{"compound": "orthorhombic Pd2BaSi", "space_group": "Pnma, No. 62", "system": "(001) surface", "method": "DFT-r2SCAN", "surface energy [J/m²]": 0.76}
{"compound": "tetragonal OsThSi3", "space_group": "I4mm, No. 107", "system": "(112) surface", "method": "DFT-r2SCAN", "surface energy [J/m²]": 1.60}